{"formula": "Ru2CoCuAl2", "sg": "Cmmm", "xc": "MACE-MPA-0 (machine-learned potential)", "Hill-averaged shear modulus GH [GPa]": 91.87, "VRH-averaged elastic modulus E [GPa]": 235.8, "Poisson's ratio νH in the Hill approximation": 0.284, "isotropic aggregate VP [km s⁻¹]": 6.123, "speed of sound (shear waves, polycrystal) [km s⁻¹]": 3.365, "Debye temperature derived from elastic moduli [K]": 476.0}
{"formula": "Ga4Al2As3P3", "sg": "P1", "xc": "GFN1-xTB (tight binding)", "bulk modulus B0 [GPa]": 62}